Simulation summary

formula  space group  theory  result
C1 Ca2 N1 O5 Re1  No. 1  r2SCAN, of the electrons alone, at long wavelengths  birefringence magnitude 0.116; index of refraction 1.719
Li2CN2 (lithium carbodiimide)  No. 139  r2SCAN+rVV10  net spin moment 0.00 μ_B/atom
O4 Sb1 Sc1  No. 65  Boltzmann equation in r2SCAN  r2SCAN direction-averaged lattice thermal conductivity κL at room temperature 34.9 W/m·K
NaZnSb (sodium zinc antimonide)  No. 129  r2SCAN+rVV10  ρ_calc 4.89 g/cm³; decomposition energy (negative if stable) 11 meV atom⁻¹; atomisation energy per atom 2.26 eV/atom; DOS at EF 0.08 per eV per atom
intermetallic ZrCuAl  No. 74  r²SCAN  cell volume per atom 16.2 Å^3/atom
Cs2RbLuF6 (cesium rubidium lutetium fluoride)  No. 14  r²SCAN  heat of formation -3.56 eV/atom
Br4 Po1 Zn3  No. 1  r2SCAN+rVV10  electron Fröhlich coupling constant α 1.34; Fröhlich polaron binding energy for electrons 26.7 meV; Fröhlich αh 3.91; hole Fröhlich polaron binding energy E_pol 81.2 meV; mode-averaged longitudinal polar-optical phonon energy 20 meV; ε_static (polaron model input) 7.6
Pb2NbMoSe4 (lead niobium molybdenum selenide)  No. 25  rev-vdW-DF2  ρ_calc 7.96 g/cm³; decomposition energy (negative if stable) 26 meV atom⁻¹; DOS at EF 0.26 per eV per atom